With r2SCAN, we obtain for SrDy2O4 in Pnma a CBM effective mass of 0.78 m_0.

With r²SCAN+rVV10, we obtain for Ba3Zr2Se7 in I4/mmm a CBM effective mass of 0.25 m_0.

With r2SCAN, we obtain for Sr2GeS8O28 in P21/c a CBM effective mass of 8.20 m_0.

Calculations on MgAuF5 in P-1 with r2SCAN yield a CBM effective mass of 6.20 m_0.

Calculations on Na3PbIn3Br8 in R-3m with r²SCAN+rVV10 yield a CBM effective mass of 0.56 m_0.

Calculations on TlBeGaCl4 in P21/m with r²SCAN+rVV10 yield a CBM effective mass of 0.62 m_0.

With r2SCAN, we obtain for Tl4Ca3F10 in I4/mmm a CBM effective mass of 0.72 m_0.

Calculations on Sr4Se3S in P2/c with r²SCAN+rVV10 yield a CBM effective mass of 0.40 m_0.

With r²SCAN+rVV10, we obtain for Pb2ScInBr8 in P2/m a CBM effective mass of 1.10 m_0.

Calculations on Sr3CeTh2P6 in C2/m with r²SCAN+rVV10 yield a CBM effective mass of 27.00 m_0.

Calculations on MnInZrF7 in Cmcm with r²SCAN+U yield a CBM effective mass of 1.20 m_0.

Calculations on CuMoF6 in P-1 with r²SCAN+U yield a CBM effective mass of 11.00 m_0.

With r²SCAN+rVV10, we obtain for C22H28K2O14 in P-1 a CBM effective mass of 6.60 m_0.

Calculations on VBrCl3 in P21/m with r²SCAN+U+rVV10 yield a CBM effective mass of 26.00 m_0.

Calculations on NiCo3O8 in C2/m with r²SCAN+U yield a CBM effective mass of 1.60 m_0.

With r2SCAN, we obtain for GdBiO3 in R-3 a CBM effective mass of 0.75 m_0.

Calculations on RbCeScCl6 in C2/c with r²SCAN+U yield a CBM effective mass of 33.00 m_0.

With r²SCAN+U+rVV10, we obtain for Mn3TeO8 in C2/m a CBM effective mass of 1.50 m_0.

Calculations on CaAl2O(BO3)2 in R-3c with r2SCAN yield a CBM effective mass of 0.55 m_0.

With r²SCAN+U, we obtain for NaAgMn2Cl6 in R3 a CBM effective mass of 0.41 m_0.

With r2SCAN, we obtain for SbP3O9 in C2221 a CBM effective mass of 1.30 m_0.

With r2SCAN, we obtain for alpha-NaCuPO4 a CBM effective mass of 27.00 m_0.

Calculations on Rb3Pd2F7 in I4/mmm with r2SCAN yield a CBM effective mass of 4.10 m_0.

Calculations on Ga2VI8 in C2/m with r²SCAN+U+rVV10 yield a CBM effective mass of 0.62 m_0.